Calculated properties

Calculations on trigonal Zr3S3Se2Te (P3m1) with DFT-LDA (remark: doubtful: it includes the strain energy of another functional's geometry) yield an E_f of -1.43 eV per atom.
Calculations on trigonal Ti3Cr3C4 (titanium chromium carbide) (P3m1) with HSE06 hybrid DFT (remark: doubtful) yield an E_f of -0.20 eV per atom.
Calculations on monoclinic CdSiO3 (+1% uniaxial strain along [010]) with PBEsol+D3 yield a me* of 0.37 m₀.
With DFT (PBEsol), we obtain for GaAl4BAs6 (P3m1) a θD from elastic constants of 380.7 K.